Relaxed structures from a DFT study of interstitial O near the interface of amorphous HfO2 on amorphous InGaZnO4

They can include metastable forms and reference structures, such as a clean host or a free molecule. Learned potentials proposed many of the starting structures, and made any amorphous part.

A periodic cell (Ga20Hf40In20O161Zn20, charge -1, net moment 1 μB), relaxed in r2SCAN:
261
Lattice="11 0 0 0 11 0 0 0 26.3517" pbc="T T T"
O 7.897 1.052 0.064
O 6.072 8.419 0.084
In 1.722 9.367 0.226
O 4.411 5.723 0.321
O 5.168 0.168 0.448
O 3.459 8.326 0.581
Ga 0.887 4.338 0.732
In 9.572 2.167 0.916
O 10.404 5.584 0.933
Zn 5.228 2.094 1.033
O 0.313 7.955 1.133
O 7.606 9.801 1.536
Zn 7.016 7.589 1.638
O 7.205 5.512 1.664
In 4.831 9.651 1.78
In 9.719 9.58 1.885
O 0.79 10.31 1.88
In 1.933 1.082 1.989
O 0.726 2.809 1.951
O 1.907 5.33 2.008
In 3.655 6.632 2.01
Zn 7.285 0.649 2.059
O 8.861 7.494 2.236
O 3.697 2.241 2.305
O 6.676 2.493 2.317
Ga 8.974 5.514 2.414
Ga 0.746 6.778 2.502
O 9.283 0.791 2.617
O 9.255 3.621 2.609
O 5.285 7.837 2.716
Zn 6.247 4.278 2.902
O 3.234 10.497 2.873
Zn 3.154 3.927 3.054
O 2.122 7.827 3.129
O 4.634 5.174 3.38
O 5.865 10.946 3.354
Ga 1.67 9.607 3.605
O 10.602 5.94 3.66
Zn 4.266 0.982 3.819
In 0.124 3.833 3.762
Zn 8.185 2.505 3.914
O 10.332 9.258 3.945
O 1.233 0.605 4.136
O 8.076 5.682 4.264
In 9.06 7.586 4.521
In 10.194 0.35 4.597
O 2.008 3.836 4.616
In 5.414 7.183 4.646
O 7.185 8.565 4.689
Ga 6.824 10.312 4.775
O 6.768 3.291 5.012
O 8.165 0.608 5.198
O 10.146 2.644 5.152
O 3.453 6.544 5.343
O 3.779 1.613 5.544
O 2.044 9.381 5.464
Ga 7.308 4.869 5.777
In 3.243 4.602 6.041
In 1.996 0.576 6.152
Zn 5.385 2.417 6.233
O 6.299 6.296 6.172
Ga 2.843 7.949 6.308
O 6.037 10.882 6.347
O 9.758 7.551 6.521
O 10.928 10.742 6.515
O 4.61 8.444 6.758
Zn 0.23 8.822 6.846
Ga 10.543 3.087 6.914
Ga 7.701 0.794 7.051
O 5.017 4.162 7.062
O 8.277 4.798 7.378
O 10.93 4.814 7.413
Ga 4.803 10.12 7.466
O 0.925 1.948 7.59
Ga 9.575 6.109 7.605
O 1.628 7.523 7.596
O 9.157 2.107 7.718
Zn 5.556 6.978 7.747
O 6.491 1.997 7.798
O 3.076 10.691 7.794
O 2.637 4.379 8.028
O 8.497 10.521 8.119
In 10.4 0.465 8.476
Zn 1.376 5.791 8.47
O 7.229 7.207 8.763
In 7.802 3.356 8.889
Ga 4.475 4.339 8.87
O 0.484 9.603 8.89
Zn 2.016 2.747 8.97
O 5.7 10.322 9.069
O 4.478 6.256 9.214
In 7.545 9.141 9.286
Ga 2.295 9.936 9.331
Zn 5.536 1.3 9.439
O 10.228 6.685 9.36
O 4.009 2.569 9.463
O 3.639 8.804 9.937
O 6.181 4.385 9.986
Ga 10.827 8.382 10.127
O 7.17 1.867 10.335
O 2.065 5.67 10.337
O 2.13 0.305 10.481
O 10.057 0.991 10.462
In 6.314 6.493 10.546
O 8.99 3.936 10.56
Ga 3.165 7.102 10.551
O 9.202 9.07 10.68
O 1.38 2.817 10.813
Ga 9.583 5.664 10.79
Ga 4.898 9.786 11.002
O 1.354 8.129 11.112
O 6.443 8.708 11.11
O 5.017 0.626 11.264
In 8.313 0.556 11.412
In 3.297 1.823 11.437
Zn 0.587 0.534 11.585
Zn 6.75 3.292 11.688
Ga 1.678 4.425 11.668
O 8.152 6.406 11.658
O 4.562 6.734 11.891
O 10.891 5.135 11.966
O 3.494 3.896 12.068
In 9.806 3.201 12.432
In 8.562 8.434 12.62
O 0.091 9.937 12.632
O 4.241 9.463 12.734
O 7.926 2.137 12.911
Ga 4.454 5.173 12.852
Ga 0.991 8.354 12.976
O 6.182 4.493 13.134
O 7.964 10.475 13.099
O 10.808 1.582 13.197
O 2.693 1.058 13.313
O 1.96 6.704 13.44
O 10.353 7.449 13.38
Zn 5.496 8.224 13.389
O 1.237 3.937 13.58
Zn 7.741 5.763 13.699
O 7.174 7.595 13.873
O 9.36 4.566 14.021
Hf 0.193 5.704 14.126
Zn 3.277 10.344 14.119
Zn 10.266 10.769 14.052
Hf 1.465 2.141 14.44
Hf 7.418 0.972 14.654
O 4.23 5.502 14.678
O 1.842 8.886 14.702
O 5.666 2.261 15.075
Hf 2.964 7.128 15.224
O 4.686 8.212 15.239
Hf 5.645 4.24 15.389
O 0.687 0.341 15.527
O 8.968 10.905 15.454
O 8.447 2.37 15.742
O 7.313 5.216 15.689
O 6.079 10.835 15.728
O 2.904 2.636 15.838
O 1.637 5.648 15.828
O 0.121 2.822 15.913
O 10.185 6.03 15.915
O 3.359 10.728 16.036
Hf 9.173 4.281 16.196
Hf 4.52 1.268 16.518
Hf 10.032 1.2 16.604
Hf 5.805 9.028 16.719
Hf 1.312 9.745 16.698
O 7.505 8.091 16.904
O 2.394 7.867 17.099
O 10.8 8.28 17.114
O 5.35 4.272 17.319
Hf 0.594 6.427 17.437
Hf 1.765 3.374 17.454
O 10.875 4.348 17.646
O 10.481 10.621 17.833
O 5.067 7.4 17.855
O 5.849 1.475 18.027
O 8.291 4.627 17.965
Hf 6.747 6.114 18.117
Hf 9.035 8.784 18.118
O 9.326 2.004 18.319
O 3.462 2.286 18.256
O 2.259 10.275 18.329
O 2.109 5.16 18.539
O 5.108 9.916 18.492
O 1.017 1.976 18.606
O 7.968 10.432 18.576
Hf 3.543 8.505 18.984
Hf 5.214 3.222 19.136
O 8.117 7.196 19.162
Hf 9.83 3.806 19.309
O 10.588 6.132 19.307
Hf 6.308 0.254 19.736
Hf 9.659 0.442 19.65
Hf 2.547 0.855 19.661
O 5.835 5.306 19.665
O 1.66 7.782 19.66
O 9.974 8.923 19.961
O 6.839 2.508 20.154
O 4.552 1.28 20.351
Hf 1.393 5.778 20.367
O 8.631 4.797 20.537
O 0.508 0.18 20.596
O 4.266 7.604 20.621
O 2.99 9.936 20.593
O 0.437 4.041 20.708
O 9.681 2.23 20.779
O 4.152 3.845 20.759
O 8.104 0.193 20.936
Hf 9.265 6.714 20.885
Hf 0.792 9.131 21.024
O 2.263 2.007 21.359
O 5.987 9.928 21.424
Hf 4.684 5.732 21.563
Hf 7.549 3.528 21.73
O 0.167 7.035 21.733
O 7.908 7.843 21.829
Hf 0.381 2.25 21.88
O 2.555 5.958 21.972
O 6.531 5.208 22.244
Hf 4.182 9.249 22.23
Hf 4.123 2.345 22.291
Hf 7.911 9.789 22.394
O 10.079 9.562 22.548
O 2.073 8.707 22.591
O 4.04 0.251 22.81
O 6.157 2.428 22.863
O 8.988 5.658 22.851
O 5.103 7.403 23.049
O 4.161 4.303 23.175
O 8.699 2.903 23.278
O 0.609 0.819 23.446
O 0.408 3.41 23.511
Hf 7.291 6.72 23.526
Hf 1.516 6.983 23.454
O 8.528 0.089 24.028
O 7.285 8.745 24.108
O 3.248 2.135 24.255
Hf 9.695 4.428 24.36
Hf 10.412 10.406 24.375
O 6.14 0.295 24.549
O 3.996 9.301 24.455
Hf 7.276 2.027 24.604
O 0.102 6.028 24.628
O 2.97 6.378 24.657
Hf 4.138 0.276 24.85
O 5.929 5.844 24.822
O 0.61 8.626 24.888
Hf 1.205 2.062 25.009
Hf 4.017 4.342 25.141
Hf 4.619 7.445 25.233
O 8.507 6.328 25.258
O 8.226 3.621 25.618
O 5.545 3.019 25.68
Hf 7.303 10.024 25.775
O 10.806 0.786 25.912
O 10.748 3.34 25.91
Hf 10.169 7.24 25.947
O 9.321 9.242 25.946
O 2.266 3.707 25.987
O 2.403 0.424 26.113
Zn 6.96 4.973 26.216

A periodic cell (Ga20Hf40In20O161Zn20), relaxed in r2SCAN:
261
Lattice="11 0 0 0 11 0 0 0 26.3517" pbc="T T T"
O 7.888 1.042 0.062
O 6.013 8.401 0.094
In 1.703 9.341 0.237
O 4.381 5.67 0.358
O 5.141 0.087 0.502
O 3.378 8.218 0.645
Ga 0.876 4.313 0.728
O 10.34 5.575 0.805
In 9.587 2.1 0.897
Zn 5.176 2.012 1.045
O 0.166 7.968 1.155
O 7.644 9.733 1.498
O 7.191 5.44 1.583
Zn 6.93 7.493 1.582
In 4.799 9.497 1.797
O 0.66 2.751 1.919
In 9.7 9.541 1.863
O 0.773 10.298 1.89
In 1.947 1.068 1.979
O 1.728 5.371 2.023
Zn 7.256 0.544 2.064
Ga 8.997 5.501 2.148
In 3.571 6.45 2.094
O 8.723 7.421 2.332
O 3.695 2.176 2.386
O 6.576 2.35 2.441
Ga 0.631 6.804 2.529
O 9.246 0.81 2.626
O 9.172 3.65 2.568
Zn 6.232 4.188 2.698
O 5.248 7.656 2.749
O 3.227 10.415 2.881
O 2.005 7.789 3.221
O 4.682 4.992 3.43
O 5.884 10.718 3.373
O 10.411 5.907 3.629
Ga 1.647 9.6 3.587
In 0.077 3.818 3.667
Zn 4.361 0.821 3.782
Zn 8.145 2.409 3.844
Zn 3.439 3.523 3.76
O 10.258 9.241 3.939
O 1.234 0.59 4.121
In 8.974 7.571 4.502
In 10.167 0.334 4.559
O 7.595 5.851 4.56
In 5.597 6.745 4.6
O 1.853 3.925 4.723
Ga 6.773 10.186 4.875
O 10.11 2.578 5.049
O 7.06 8.41 5
O 8.144 0.478 5.197
O 6.902 3.132 5.181
O 3.75 1.809 5.333
O 3.583 6.561 5.279
O 2.003 9.395 5.492
Ga 7.431 4.673 5.935
In 2.011 0.671 6.103
Zn 5.303 2.489 6.213
Ga 2.984 8.022 6.172
O 5.933 0.029 6.304
In 2.296 5.167 6.267
O 9.861 7.561 6.439
O 10.947 10.788 6.475
O 5.799 5.457 6.614
Zn 0.306 8.851 6.667
Ga 10.573 3.018 6.787
O 4.641 8.5 6.834
Ga 7.661 0.923 6.991
O 4.788 4.448 6.989
O 0.113 4.779 6.958
O 1.729 7.132 7.256
O 8.455 4.883 7.442
Ga 9.879 6.082 7.465
Ga 4.843 10.197 7.503
O 0.962 1.973 7.555
O 6.478 2.176 7.747
O 9.177 2.154 7.672
O 3.112 10.785 7.721
Zn 5.513 7.1 7.794
O 8.452 10.603 8.042
O 2.561 4.453 8.201
In 10.394 0.428 8.406
O 7.193 7.294 8.678
O 0.642 9.478 8.729
In 7.859 3.402 8.925
Zn 1.496 5.966 8.87
Zn 1.985 2.71 9.04
Ga 4.386 4.473 9.01
O 5.741 10.419 9.072
In 7.566 9.217 9.242
O 4.467 6.362 9.269
O 10.503 6.573 9.267
Ga 2.374 10.04 9.287
Zn 5.536 1.395 9.447
O 4.013 2.676 9.463
O 6.198 4.467 9.966
O 3.688 8.916 9.966
Ga 10.938 8.407 10.073
O 2.093 0.456 10.337
O 7.203 1.956 10.318
O 10.095 0.882 10.382
O 9.145 3.942 10.506
In 6.376 6.565 10.529
O 9.283 8.965 10.548
O 2.289 5.713 10.58
Ga 9.676 5.678 10.751
Ga 3.243 7.267 10.757
O 1.397 2.874 10.892
O 1.416 8.159 11.124
O 6.519 8.787 11.082
Ga 4.966 9.887 11.079
O 5.051 0.71 11.323
In 8.341 0.656 11.392
In 3.334 1.848 11.466
Zn 0.624 0.585 11.585
O 8.233 6.44 11.56
Zn 6.708 3.301 11.707
Ga 1.732 4.434 11.813
O 4.68 6.769 11.947
O 10.941 5.204 11.986
O 3.544 3.864 12.208
In 9.827 3.272 12.465
In 8.602 8.456 12.532
O 0.118 9.959 12.591
O 4.217 9.399 12.727
O 7.931 2.179 12.904
Ga 4.513 5.199 12.879
Ga 1.006 8.387 13.005
O 8.048 10.502 13.036
O 6.238 4.524 13.149
O 10.77 1.594 13.166
O 2.604 1.015 13.27
O 1.99 6.723 13.444
O 10.37 7.496 13.399
Zn 5.522 8.234 13.442
O 1.192 3.939 13.637
Zn 7.77 5.806 13.748
O 7.236 7.625 13.812
O 9.363 4.616 14.032
Zn 10.207 10.772 13.989
Zn 3.301 10.345 14.103
Hf 0.199 5.754 14.156
Hf 1.437 2.106 14.46
Hf 7.397 0.993 14.636
O 4.266 5.526 14.703
O 1.851 8.893 14.713
O 5.646 2.267 15.065
Hf 2.99 7.149 15.24
O 4.714 8.229 15.278
Hf 5.667 4.246 15.405
O 8.929 10.901 15.424
O 0.651 0.335 15.501
O 8.41 2.379 15.727
O 7.322 5.24 15.725
O 6.07 10.842 15.716
O 2.874 2.618 15.837
O 1.643 5.683 15.826
O 0.076 2.806 15.915
O 10.186 6.037 15.941
O 3.335 10.755 16.016
Hf 9.193 4.274 16.213
Hf 4.517 1.27 16.519
Hf 9.991 1.177 16.581
Hf 5.84 9.037 16.745
Hf 1.316 9.759 16.694
O 7.524 8.063 16.896
O 2.415 7.879 17.109
O 10.819 8.281 17.114
O 5.349 4.259 17.323
Hf 1.765 3.36 17.47
Hf 0.612 6.436 17.451
O 10.89 4.344 17.65
O 10.488 10.618 17.811
O 5.095 7.403 17.873
O 5.855 1.471 18.029
O 8.304 4.601 17.973
Hf 6.758 6.104 18.113
Hf 9.044 8.764 18.11
O 9.32 1.984 18.303
O 3.466 2.274 18.255
O 2.265 10.282 18.327
O 2.12 5.148 18.543
O 5.104 9.921 18.495
O 7.961 10.406 18.544
O 1.02 1.99 18.648
Hf 3.552 8.499 18.985
Hf 5.221 3.214 19.144
O 8.126 7.182 19.166
Hf 9.839 3.771 19.303
O 10.59 6.128 19.308
Hf 9.673 0.413 19.638
O 1.66 7.769 19.649
Hf 6.312 0.249 19.729
Hf 2.557 0.845 19.671
O 5.84 5.289 19.665
O 9.979 8.947 19.949
O 6.841 2.501 20.169
O 4.559 1.266 20.363
Hf 1.388 5.76 20.363
O 8.638 4.77 20.528
O 0.522 0.163 20.597
O 4.264 7.588 20.623
O 2.996 9.92 20.593
O 0.431 4.032 20.721
O 9.705 2.193 20.751
O 4.156 3.826 20.767
O 8.106 0.167 20.912
Hf 9.258 6.682 20.888
Hf 0.797 9.117 21.01
O 2.273 1.99 21.38
O 5.98 9.916 21.423
Hf 4.675 5.715 21.556
Hf 7.544 3.536 21.736
O 0.161 7.022 21.727
O 7.904 7.82 21.833
Hf 0.384 2.231 21.875
O 2.554 5.935 21.967
Hf 4.174 9.229 22.238
Hf 4.13 2.324 22.306
O 6.51 5.201 22.254
Hf 7.893 9.767 22.371
O 10.065 9.541 22.546
O 2.073 8.691 22.582
O 4.036 0.223 22.838
O 8.951 5.619 22.842
O 6.171 2.416 22.888
O 5.064 7.391 23.063
O 8.748 2.86 23.225
O 4.151 4.271 23.182
O 0.613 0.8 23.443
Hf 1.528 6.96 23.429
O 0.427 3.39 23.514
Hf 7.254 6.718 23.535
O 8.507 0.108 23.997
O 7.236 8.758 24.093
O 3.263 2.118 24.291
Hf 9.702 4.402 24.325
Hf 10.398 10.393 24.35
O 3.944 9.267 24.503
O 6.114 0.295 24.592
Hf 7.342 1.959 24.56
O 0.089 6.019 24.561
O 2.937 6.316 24.674
O 5.888 5.842 24.831
Hf 4.123 0.237 24.877
O 0.622 8.623 24.885
Hf 1.197 2.041 25.007
Hf 3.976 4.302 25.148
O 8.482 6.388 25.226
Hf 4.561 7.4 25.266
O 8.21 3.61 25.539
O 5.536 3.049 25.775
Hf 10.158 7.256 25.847
Hf 7.278 9.997 25.776
O 10.8 0.757 25.903
O 10.731 3.317 25.901
O 9.301 9.235 25.872
O 2.244 3.668 26.007
O 2.392 0.409 26.149
Zn 6.818 4.802 26.163

A periodic cell (Ga20Hf40In20O161Zn20, charge -2), relaxed in r2SCAN:
261
Lattice="11 0 0 0 11 0 0 0 26.3517" pbc="T T T"
O 7.907 1.06 0.042
O 6.07 8.406 0.085
In 1.726 9.356 0.227
O 4.407 5.714 0.323
O 5.168 0.151 0.442
O 3.461 8.314 0.586
Ga 0.876 4.329 0.728
In 9.574 2.15 0.927
O 10.393 5.57 0.925
Zn 5.234 2.075 1.039
O 0.327 7.938 1.125
O 7.614 9.8 1.524
O 7.204 5.513 1.688
Zn 7.02 7.597 1.66
In 4.833 9.646 1.788
O 0.724 2.799 1.946
In 9.713 9.575 1.89
O 0.785 10.299 1.873
In 1.929 1.068 1.994
O 1.906 5.32 1.995
In 3.662 6.618 2.024
Zn 7.297 0.643 2.077
O 8.878 7.493 2.242
O 3.693 2.222 2.3
O 6.675 2.487 2.309
Ga 8.973 5.512 2.428
Ga 0.755 6.768 2.499
O 9.302 0.779 2.618
O 9.256 3.613 2.612
O 5.284 7.834 2.732
Zn 6.234 4.266 2.915
O 3.224 10.481 2.873
Zn 3.149 3.908 3.048
O 2.125 7.819 3.13
O 4.614 5.158 3.374
O 5.85 10.931 3.36
Ga 1.652 9.594 3.61
O 10.62 5.929 3.657
Zn 4.258 0.968 3.827
In 0.124 3.826 3.762
Zn 8.175 2.507 3.913
O 10.36 9.259 3.946
O 1.238 0.601 4.137
O 8.116 5.685 4.279
In 9.079 7.589 4.523
In 10.199 0.357 4.604
O 2.006 3.827 4.611
In 5.406 7.238 4.681
O 7.208 8.578 4.678
Ga 6.831 10.322 4.772
O 6.754 3.323 4.981
O 8.168 0.625 5.19
O 10.156 2.639 5.158
O 3.45 6.54 5.343
O 3.779 1.615 5.547
O 2.031 9.368 5.468
Ga 7.313 4.879 5.773
In 3.241 4.596 6.036
In 2.001 0.573 6.159
Zn 5.389 2.429 6.232
O 6.321 6.317 6.166
Ga 2.84 7.942 6.313
O 6.045 10.88 6.341
O 9.775 7.553 6.521
O 10.931 10.747 6.518
O 4.621 8.44 6.721
Ga 10.562 3.081 6.92
Zn 0.239 8.828 6.856
Ga 7.709 0.797 7.054
O 5.02 4.18 7.057
O 8.28 4.805 7.375
O 10.942 4.814 7.399
Ga 4.818 10.112 7.461
O 0.942 1.941 7.597
Ga 9.589 6.103 7.597
O 1.639 7.522 7.614
O 9.182 2.107 7.727
Zn 5.554 6.965 7.746
O 6.521 2.017 7.762
O 3.081 10.66 7.78
O 2.631 4.368 8.018
O 8.505 10.516 8.114
In 10.404 0.465 8.49
Zn 1.387 5.782 8.478
O 7.217 7.22 8.771
In 7.797 3.354 8.883
Ga 4.467 4.334 8.867
O 0.492 9.603 8.892
Zn 2.027 2.73 8.993
O 5.704 10.306 9.053
O 4.465 6.255 9.198
In 7.523 9.157 9.293
Ga 2.312 9.925 9.333
Zn 5.524 1.279 9.44
O 10.235 6.683 9.352
O 4.009 2.579 9.471
O 6.178 4.391 9.989
O 3.65 8.801 9.96
Ga 10.825 8.383 10.123
O 7.178 1.881 10.32
O 2.079 5.642 10.347
O 2.139 0.312 10.457
O 10.049 0.976 10.478
O 9.026 3.935 10.527
In 6.306 6.494 10.544
Ga 3.161 7.096 10.556
O 9.2 9.061 10.678
O 1.37 2.79 10.838
Ga 9.592 5.662 10.781
O 1.347 8.105 11.105
O 6.447 8.722 11.14
Ga 4.874 9.79 11.092
O 5.041 0.607 11.326
In 8.279 0.555 11.399
In 3.337 1.793 11.442
Zn 0.606 0.565 11.583
Zn 6.703 3.26 11.678
Ga 1.676 4.399 11.678
O 8.149 6.387 11.651
O 4.564 6.692 11.874
O 10.891 5.134 11.97
O 3.486 3.86 12.1
In 9.786 3.193 12.408
In 8.52 8.413 12.598
O 0.157 9.961 12.639
O 4.146 9.338 12.762
O 7.904 2.127 12.914
Ga 4.449 5.15 12.85
Ga 0.996 8.353 12.971
O 6.174 4.466 13.142
O 8.017 10.471 13.105
O 10.781 1.588 13.212
O 2.666 1.042 13.315
O 1.952 6.704 13.444
O 10.344 7.459 13.367
Zn 5.465 8.178 13.427
O 1.227 3.937 13.593
Zn 7.735 5.741 13.687
O 7.16 7.567 13.875
O 9.353 4.556 14.016
Zn 10.22 10.755 14.014
Hf 0.183 5.708 14.115
Zn 3.263 10.332 14.111
Hf 1.446 2.132 14.434
Hf 7.411 0.971 14.653
O 4.228 5.5 14.676
O 1.818 8.864 14.736
O 5.656 2.254 15.082
Hf 2.954 7.124 15.233
O 4.681 8.19 15.298
Hf 5.639 4.235 15.388
O 0.674 0.334 15.533
O 8.956 10.895 15.458
O 8.438 2.361 15.743
O 7.309 5.202 15.691
O 6.071 10.826 15.727
O 2.891 2.624 15.839
O 1.633 5.641 15.832
O 0.11 2.815 15.922
O 10.181 6.023 15.912
O 3.347 10.722 16.032
Hf 9.172 4.273 16.191
Hf 4.507 1.259 16.516
Hf 10.024 1.185 16.599
Hf 5.806 9.027 16.737
Hf 1.304 9.738 16.693
O 7.503 8.075 16.91
O 2.388 7.849 17.119
O 10.792 8.27 17.12
O 5.343 4.271 17.323
Hf 0.59 6.419 17.437
Hf 1.755 3.364 17.451
O 10.87 4.344 17.649
O 10.468 10.611 17.837
O 5.075 7.399 17.892
O 5.839 1.468 18.027
O 8.29 4.617 17.965
Hf 6.739 6.106 18.122
Hf 9.029 8.772 18.121
O 9.319 1.993 18.319
O 3.453 2.279 18.256
O 2.253 10.268 18.329
O 2.103 5.149 18.544
O 5.095 9.916 18.502
O 1.009 1.97 18.611
O 7.953 10.417 18.576
Hf 3.534 8.498 18.99
Hf 5.206 3.215 19.136
O 8.112 7.184 19.168
Hf 9.822 3.796 19.306
O 10.582 6.126 19.31
Hf 9.651 0.433 19.649
Hf 6.3 0.249 19.739
Hf 2.539 0.846 19.66
O 5.831 5.294 19.672
O 1.653 7.775 19.672
O 9.967 8.916 19.964
O 6.832 2.499 20.152
O 4.544 1.273 20.352
Hf 1.386 5.77 20.37
O 8.625 4.786 20.538
O 0.5 0.172 20.595
O 4.255 7.596 20.631
O 2.982 9.93 20.598
O 0.427 4.034 20.71
O 9.674 2.22 20.779
O 4.143 3.838 20.761
O 8.098 0.184 20.936
Hf 9.26 6.701 20.889
Hf 0.782 9.124 21.032
O 2.254 2 21.358
O 5.982 9.92 21.426
Hf 4.677 5.723 21.568
Hf 7.541 3.517 21.732
O 0.159 7.023 21.738
O 7.905 7.834 21.831
Hf 0.373 2.242 21.881
O 2.547 5.946 21.976
O 6.525 5.199 22.247
Hf 4.176 9.241 22.234
Hf 4.115 2.336 22.293
Hf 7.906 9.781 22.397
O 10.083 9.546 22.546
O 2.069 8.696 22.594
O 4.037 0.242 22.81
O 6.146 2.42 22.855
O 8.979 5.648 22.852
O 5.1 7.395 23.052
O 4.156 4.296 23.18
O 8.691 2.892 23.278
O 0.603 0.81 23.442
O 0.399 3.401 23.51
Hf 7.282 6.715 23.529
Hf 1.511 6.974 23.461
O 8.53 0.069 24.019
O 7.275 8.738 24.108
O 3.235 2.122 24.247
Hf 9.684 4.421 24.362
Hf 10.408 10.393 24.376
O 6.14 0.289 24.546
O 3.992 9.295 24.457
Hf 7.263 2.031 24.615
O 0.095 6.018 24.628
O 2.966 6.373 24.66
O 5.923 5.834 24.825
Hf 4.139 0.271 24.852
O 0.612 8.613 24.887
Hf 1.199 2.05 25.008
Hf 4.016 4.334 25.147
Hf 4.618 7.44 25.243
O 8.499 6.333 25.257
O 8.2 3.641 25.603
O 5.523 2.988 25.67
Hf 7.302 10.021 25.782
O 10.81 0.769 25.909
O 10.732 3.322 25.909
O 9.322 9.23 25.938
O 2.254 3.701 25.978
Hf 10.168 7.234 25.952
O 2.404 0.415 26.111
Zn 6.973 5.009 26.234
